Calculated properties

| compound | method | remark | result |
|---|---|---|---|
| YMg(110) on top of CaF2(110) | r²SCAN+rVV10 | this method failed a lab check: work of separation | interfacial work of separation 1.04 J/m2 |
| Cu2SnTe3(010) on top of InN(11-20) | r²SCAN+rVV10 | this method failed a lab check: work of separation | interfacial work of separation 0.959 J/m2 |
| Bi2MoO6(120) on top of CuGaSe2(103) | r²SCAN+rVV10 | - | interfacial work of separation 0.709 J/m2; d_min (film–substrate) 1.88 Å; interface dipole -0.816 eV |
| BaZrN2(001) on top of MgO(100) | r²SCAN+rVV10 | - | interfacial work of separation 0.694 J/m2; d_min (film–substrate) 2.33 Å; interface dipole -1.75 eV |
| cubic TaN(100) on top of YSi(001) | r²SCAN+rVV10 | - | interfacial work of separation 1.77 J/m2; d_min (film–substrate) 2.45 Å; ΔΦ (TaN relative to YSi) -0.158 eV |
| 1T'-MoTe2(001) on top of ZrRu(110) | r²SCAN+rVV10 | - | interfacial work of separation 1.86 J/m2; d_min (film–substrate) 2.55 Å; ΔΦ (MoTe2 relative to ZrRu) 0.412 eV |
| Tl(0001) in contact with YAlO3(001) | r²SCAN+rVV10 | this method failed a lab check: a work of adhesion's change between two substrates | interfacial work of separation 0.560 J/m2; work of adhesion (lesser of the work of separation and twice the metal surface energy) 0.557 J/m2; contact angle (CA) 79.1 ° |
| BaF2(110) on top of AgGaS2(101) | r²SCAN+rVV10 | - | interfacial work of separation 0.612 J/m2; d_min (film–substrate) 1.84 Å; interface dipole -2.29 eV |